ωB97M-V//PBE0-D3(BJ) predicts that the gas-phase reaction ZnCl2(CO) → ZnCl2 + CO (remark: not checked against measurements) has a bond strength as the dissociation enthalpy at T = 298 K of 13.6 kJ/mol, a Gibbs free energy of reaction at 298 K and 1 bar of -16 kJ/mol, a Gibbs free energy of reaction at 500 K and 1 bar of -38 kJ/mol and a Gibbs free energy of reaction at 700 K and 1 bar of -59 kJ/mol.
DFT (r2SCAN) gives an O atom (bonded to 1 Ga and 3 Zn; 4.00 Å from the defect) at interstitial H (charge +1; as a hydroxyl; nearest metals Zn at 2.4 Å, Zn at 2.4 Å, Zn at 2.4 Å, Ga at 2.4 Å and In at 2.7 Å) in reduced-density amorphous InGaZnO₄ (ρ = 5.53 g cm⁻³) (remark: not checked against measurements; a learned potential made the glass; without the cell's charged background, about 0.2 eV higher per unit of positive charge; with the core hole its sign may differ) an initial-state O 1s core-level binding energy shift relative to the O average in the defect-free film of 0.43 eV and an initial-state oxygen 1s core-electron binding energy minus that of the same atom without the defect of 0.07 eV.